- TlNO2 in P3121, +2.4% biaxial strain in the (0001) plane, other dimensions held: MACE-MPA-0 (machine-learned potential) strain energy 2.472 meV atom⁻¹, direction-averaged in-plane stress σip (positive for tension) 0.850 GPa
- gamma-gallium(II) selenide in R3m, No. 160, +1.6% uniaxial deformation along [1-100]: DFT (LDA) strain energy 1.635 meV atom⁻¹, stress along the uniaxial loading direction (positive for tension) 1.356 GPa
- Pt3Te2 in R32, +1.5% biaxial strain in the (11-20) plane, other dimensions held: PET-OMat-S (machine-learned potential) strain energy 6.958 meV atom⁻¹, direction-averaged in-plane stress σip (positive for tension) 3.241 GPa
- monoclinic Ag2ZnSiSSe3 in Cm, No. 8, biaxial ε∥ = -2.4%, (001) plane: DFT (PBEsol) strain energy 4.048 meV atom⁻¹, direction-averaged in-plane stress σip (positive for tension) -0.568 GPa
- Ga3AlTeSe3 in P3m1, +1% biaxial strain in the (0001) plane: rev-vdW-DF2 strain energy 1.462 meV atom⁻¹, direction-averaged in-plane stress σip (positive for tension) 0.942 GPa
- anti-CdI2-type tantalum hemicarbide, +2.25% [1-100]/[0001] shear strain: SevenNet-l3i5 (machine-learned potential) strain energy 1.956 meV atom⁻¹, σ_shear 1.954 GPa
- trigonal PtSSe in P3m1, No. 156, biaxial ε∥ = -3%, (0001) plane: r2SCAN+rVV10 strain energy 21.62 meV atom⁻¹, direction-averaged in-plane stress σip (positive for tension) -5.681 GPa
- In7P5As2 in I-4m2, +3% biaxial strain in the (100) plane: PET-OMAD-S (machine-learned potential) strain energy 16.89 meV atom⁻¹, direction-averaged in-plane stress σip (positive for tension) 3.345 GPa
- Cd2TaN3 in C2/m, +1.6% uniaxial strain along [100]: DFT (r2SCAN) strain energy 2.096 meV atom⁻¹, stress along the uniaxial loading direction (positive for tension) 3.297 GPa
- tetragonal RuPtCoAl3 in P4mm, No. 99, biaxial ε∥ = +1.5%, (001) plane: PET-OMat-S (machine-learned potential) strain energy 5.969 meV atom⁻¹, direction-averaged in-plane stress σip (positive for tension) 4.726 GPa
- CoCu2 in P-3m1, +3% biaxial strain in the (0001) plane, other dimensions held: PET-OMat-S (machine-learned potential) strain energy 22.97 meV atom⁻¹, direction-averaged in-plane stress σip (positive for tension) 9.860 GPa
- PtSCl2 in P-1, +1.2% biaxial strain in the (100) plane: rev-vdW-DF2 strain energy 0.323 meV atom⁻¹, direction-averaged in-plane stress σip (positive for tension) 0.319 GPa
- ScCu7O12 in Im-3, +3% biaxial strain in the (110) plane: DFT (r2SCAN) (remark: doubtful) strain energy 14.89 meV atom⁻¹
- monoclinic Cd2Zr3O8 in C2/m, No. 12, under biaxial strain of +1.5% in the (010) plane, other dimensions fixed: DFT (PBEsol) strain energy 4.656 meV atom⁻¹, direction-averaged in-plane stress σip (positive for tension) 3.793 GPa
- monoclinic PbTi3O7 in P2_1/m, No. 11, +3% uniaxial deformation along [010]: PET-OMat-S (machine-learned potential) strain energy 6.642 meV atom⁻¹, stress along the uniaxial loading direction (positive for tension) 5.609 GPa
- monoclinic TlInCl6 in C2, No. 5, under biaxial strain of -3.6% in the (001) plane, other dimensions fixed: r2SCAN+D3(BJ) strain energy 14.46 meV atom⁻¹, direction-averaged in-plane stress σip (positive for tension) -2.342 GPa
- tetragonal USiS in P4/nmm, No. 129, biaxial ε∥ = +2.4%, (001) plane: DFT (r2SCAN) (remark: doubtful) strain energy 15.94 meV atom⁻¹, direction-averaged in-plane stress σip (positive for tension) 5.186 GPa
- Pt7Cu in Fm-3m, +2% uniaxial strain along [111]: GFN1-xTB (tight binding) strain energy 0.595 meV atom⁻¹, stress along the uniaxial loading direction (positive for tension) 0.643 GPa
- monoclinic C10F8 in P2_1/c, No. 14, +2.4% uniaxial deformation along [010]: r2SCAN+D3(BJ) strain energy 0.164 meV atom⁻¹, stress along the uniaxial loading direction (positive for tension) 0.197 GPa
- MgGeO3 in P21/m, +3% uniaxial strain along [010]: r2SCAN+D3(BJ) strain energy 9.062 meV atom⁻¹, stress along the uniaxial loading direction (positive for tension) 8.205 GPa
- monoclinic CdSnAsSb in Cc, No. 9, -1% uniaxial deformation along [001]: optPBE-vdW strain energy 0.557 meV atom⁻¹, stress along the uniaxial loading direction (positive for tension) -0.507 GPa
- tetragonal ordered Si0.5Ge0.5O2 in I-4, No. 82, +5.4% [100]/[001] shear strain: DFT (PBEsol) strain energy 3.103 meV atom⁻¹, σ_shear 1.211 GPa
- orthorhombic ScTaC2 in Pmmn, No. 59, -1% uniaxial deformation along [100]: SevenNet-0 (machine-learned potential) strain energy 1.139 meV atom⁻¹, stress along the uniaxial loading direction (positive for tension) -3.041 GPa
- rhombohedral CaSb2RuO6 in R3, No. 146, -3% uniaxial deformation along [0001]: SevenNet-0 (machine-learned potential) strain energy 1.472 meV atom⁻¹, stress along the uniaxial loading direction (positive for tension) -1.076 GPa